DFT results

r2SCAN+rVV10 predicts that the (101) surface of AgCd2AlSe4 (I-42m) has a surface formation energy of 0.5 J m⁻². r2SCAN+U+rVV10 predicts that chromium metaphosphate (CrP$_{3}$O$_{9}$) (Cc) has a bulk modulus B of 70 GPa. r2SCAN predicts that the (103) face of TaFe$_{2}$B$_{2}$ (I4/mmm) has a work function of 4.0 eV. r2SCAN+rVV10 gives ordered MgTe$_{0.25}$Se$_{0.75}$ (P$\bar{4}$3m) a weighted surface energy γ̄ (Wulff shape) of 0.56 J m⁻², an area fraction of the dominant facet family in the Wulff shape of 100 %, a flatness of the crystal's equilibrium form of 1, a degree of elongation of the equilibrium particle shape of 1, a sphericity (Wulff construction) of 0.905 and a formation energy of a 5-nanometer particle of -1.198 eV per atom. r2SCAN gives the (210) face of BiCu$_{8}$Mg$_{4}$Ge$_{4}$Te$_{15}$ (Cm) a surface formation energy of 0.4 J m⁻². r2SCAN+rVV10 gives La$_{2}$Cu$_{5}$Zn$_{12}$ (R$\bar{3}$m) a degree of elongation of the equilibrium particle shape of 1, a flatness of the crystal's equilibrium form of 1.011, an area fraction of the dominant facet family in the Wulff shape of 27 %, a weighted surface energy γ̄ (Wulff shape) of 1.47 J m⁻², a formation energy of a 5-nanometer particle of -0.088 eV per atom and a sphericity (Wulff construction) of 0.97. r2SCAN predicts that Ta$_{2}$GaC MAX phase (P6$_{3}$/mmc) (no spin) has a formation energy per atom of -0.6 eV per atom. r2SCAN gives Li$_{2}$PtIn (F$\bar{4}$3m) a D$_{calc}$ of 8.49 g/cm³, a ΔE vs. competing phases of -48 meV per atom, an E$_{coh}$ of 3.44 eV per atom and a D(E$_{F}$) of 0.34 per eV per atom.